{"compound": "Ni3V2O8", "space_group": "Cmce", "method": "r2SCAN+U", "rms displacement at 298 K (O, a) [Å]": 0.077, "rms displacement at 298 K (O, b) [Å]": 0.078, "rms displacement at 298 K (O, c) [Å]": 0.078}